First-principles data

* Pd<sub>2</sub>GaSb in No. 31: DFT (r2SCAN) density ρ 8.96 g/cm3, energy above the convex hull of competing phases 220 meV per atom, E<sub>coh</sub> 3.72 eV atom⁻¹, DOS at E<sub>F</sub> 0.41 per eV per atom
* antifluorite rubidium selenide: DFT (r2SCAN) density ρ 3.18 g/cm3, energy above the convex hull of competing phases -180 meV per atom, E<sub>coh</sub> 2.60 eV atom⁻¹; vs experiment: density 3.22 g/cm³, cohesive energy 2.78 eV per atom (heats of formation)
* SrPtS<sub>2</sub> in No. 12: DFT-PBE density ρ 5.88 g/cm3, energy above the convex hull of competing phases 149 meV per atom, E<sub>coh</sub> 4.47 eV atom⁻¹
* ErZnGa in No. 186: DFT (r2SCAN) density ρ 8.68 g/cm3, energy above the convex hull of competing phases -64 meV per atom, DOS at E<sub>F</sub> 0.12 per eV per atom
* LiAgSe in No. 216: DFT (r2SCAN) density ρ 5.33 g/cm3, energy above the convex hull of competing phases 26 meV per atom, E<sub>coh</sub> 3.08 eV atom⁻¹
* Li<sub>4</sub>InI<sub>5</sub> in No. 87: r2SCAN+rVV10 density ρ 4.28 g/cm3, energy above the convex hull of competing phases 55 meV per atom, E<sub>coh</sub> 2.78 eV atom⁻¹
* Sr5Au4 in P21/c: DFT (r2SCAN) density ρ 7.20 g/cm3, energy above the convex hull of competing phases -1 meV per atom, E<sub>coh</sub> 3.27 eV atom⁻¹, DOS at E<sub>F</sub> 0.52 per eV per atom
* Al<sub>2</sub>WO<sub>6</sub> in No. 149: r2SCAN+rVV10 density ρ 6.51 g/cm3, energy above the convex hull of competing phases 102 meV per atom, E<sub>coh</sub> 6.47 eV atom⁻¹
* BaSiSe<sub>3</sub> in No. 36: r2SCAN+rVV10 density ρ 4.75 g/cm3, energy above the convex hull of competing phases 24 meV per atom, E<sub>coh</sub> 4.36 eV atom⁻¹
* ThPSe in No. 139: r2SCAN+rVV10 density ρ 8.21 g/cm3, E<sub>coh</sub> 5.87 eV atom⁻¹, DOS at E<sub>F</sub> 0.264 per eV per atom
* Ca<sub>3</sub>B<sub>2</sub>N<sub>3</sub> in No. 65: DFT (r2SCAN) density ρ 2.81 g/cm3, energy above the convex hull of competing phases 236 meV per atom, E<sub>coh</sub> 5.07 eV atom⁻¹, DOS at E<sub>F</sub> 0.19 per eV per atom
* Rh2PtSn in P4/mmm: DFT (r2SCAN) density ρ 13.95 g/cm3, E<sub>coh</sub> 5.29 eV atom⁻¹, DOS at E<sub>F</sub> 0.73 per eV per atom